DFT results

Q: What does optB88-vdW give for La2Y2PSbBi2 (space group P2/m) (+1.2% equibiaxial strain in (100))?
A: The density of states within about 0.2 eV of the Fermi energy is 0.151 states/eV per atom.

Task: estimate the TPSS result for Al3PtHf3Si2 (space group P-62m).
Answer: density of states within about 0.2 eV of the Fermi energy 0.740 states/eV per atom

Q: What does vdW-DF give for In4NAs3 (space group P3m1)?
A: The density of states within about 0.2 eV of the Fermi energy is 0.117 states/eV per atom.

Task: estimate the r2SCAN+rVV10 result for AlPdF6 (space group C2/m).
Answer: density of states within about 0.2 eV of the Fermi energy 0.669 states/eV per atom

Q: What does DFT (PBEsol) give for CoS (space group P6_3/mmc) (using the TaS cell parameters)?
A: The density of states within about 0.2 eV of the Fermi energy is 2.007 states/eV per atom, the mean carrier speed at the Fermi energy is 1.668 10⁵ m/s, the spin polarization near the Fermi level is -50.97 % and the maximum atom-resolved spin moment is 1.328 μ_B.

Task: estimate the r2SCAN meta-GGA result for Cu (space group Fm-3m).
Answer: density of states within about 0.2 eV of the Fermi energy 0.285 states/eV per atom, mean carrier speed at the Fermi energy 11.41 10⁵ m/s, orientationally averaged unscreened plasma frequency 9.269 eV and direction-averaged resistivity scaling figure of merit (ρ0λ) 6.572 10⁻¹⁶ Ω m²
In experiments on it, the plasma energy is 9 eV (approximate, Drude plasma energy).

Task: estimate the DFT (PBEsol) result for Ag2ZnGeTe4 (space group I-42m).
Answer: density of states within about 0.2 eV of the Fermi energy 0.133 states/eV per atom, isotropic shear modulus μ (Hill approximation) 15.52 GPa, isotropic Young's modulus in the Voigt–Reuss–Hill (VRH) scheme 42.11 GPa, elastic stiffness c11 60.72 GPa, elastic stiffness c12 40.88 GPa and elastic stiffness c13 43.23 GPa

Task: estimate the DFT (PBEsol) result for GaMgPt2 (space group P4/mmm) (using the Pt2AgGa cell parameters).
Answer: density of states within about 0.2 eV of the Fermi energy 0.245 states/eV per atom, mean carrier speed at the Fermi energy 8.784 10⁵ m/s, orientationally averaged unscreened plasma frequency 6.441 eV, free-carrier plasma energy in the ab plane 6.155 eV, c-axis Drude plasma frequency 6.979 eV and direction-averaged resistivity scaling figure of merit (ρ0λ) 13.04 10⁻¹⁶ Ω m²

Task: estimate the r2SCAN meta-GGA result for Ga3SeP2 (space group Immm).
Answer: density of states within about 0.2 eV of the Fermi energy 0.218 states/eV per atom, isotropic shear modulus μ (Hill approximation) 56.72 GPa, isotropic Young's modulus in the Voigt–Reuss–Hill (VRH) scheme 140.8 GPa, ν (Hill average) 0.241, polycrystalline longitudinal sound velocity 5.522 km s⁻¹ and S-wave velocity of the polycrystalline material 3.224 km s⁻¹

Task: estimate the r2SCAN+D3(BJ) result for AlAu2Ca (space group R-3m).
Answer: density of states within about 0.2 eV of the Fermi energy 0.421 states/eV per atom and mean carrier speed at the Fermi energy 8.416 10⁵ m/s

Task: estimate the DFT (PBEsol) result for IrFeSrSe6 (space group P312).
Answer: density of states within about 0.2 eV of the Fermi energy 0.495 states/eV per atom, spin polarization near the Fermi level -7.93 %, isotropic shear modulus μ (Hill approximation) 18.61 GPa, isotropic Young's modulus in the Voigt–Reuss–Hill (VRH) scheme 49.94 GPa, elastic stiffness c11 115.8 GPa and elastic stiffness c12 71.00 GPa

Q: What does BEEF-vdW give for Zn2LaGe2 (space group P-3m1)?
A: The density of states within about 0.2 eV of the Fermi energy is 0.522 states/eV per atom.